Simulation summary

* 3C-silicon carbide, Be atom occupying a Si lattice site, 3C polytype, charge -1, spin 1/2, about C3v symmetry, nucleus: Si with 4 C at 1.88 to 1.89 Å, 3.47 Å from the atom with the most spin, mean of 3 alike: r2SCAN on HSE06 geometries net spin on the atom (in its Voronoi cell) -0.001 electrons